Calculated properties

At the PBEsol level, the (11-20) surface of GaAlAsSb (P3m1) (6.3 Å film) shows a mean distance to the nearest neighbour of 2.499 Å, a distance between the film's outermost nuclei of 4.884 Å and a shortest distance between two atoms of 2.429 Å. According to PBE, the (0001) surface plane of Cu3Sn (P63/mmc, No. 194) (8.6 Å film) has a mean distance to the nearest neighbour of 2.648 Å, a distance between the film's outermost nuclei of 6.835 Å and a shortest distance between two atoms of 2.594 Å. At the PBEsol level, the (11-20) surface plane of ferroelectric LiNbO3 (R3c, No. 161) (7.7 Å film) shows a mean distance to the nearest neighbour of 1.877 Å, a distance between the film's outermost nuclei of 7.946 Å and a shortest distance between two atoms of 1.758 Å. According to PBE, the (100) surface of LuNi2B2C (I4/mmm) (5.2 Å film) has a mean distance to the nearest neighbour of 1.827 Å, a distance between the film's outermost nuclei of 3.640 Å and a shortest distance between two atoms of 1.448 Å.